compound & space group & functional & remark & ΔH$_{mix}$ relative to Zn$_{3}$SSe$_{2}$ (Cc) and Zn$_{3}$STe$_{2}$ (Cc) [meV atom⁻¹] \\
\hline
Zn6S2TeSe3 & P1 & vdW-DF-cx & doubtful: it includes the strain energy of another functional's geometry & 7.720 \\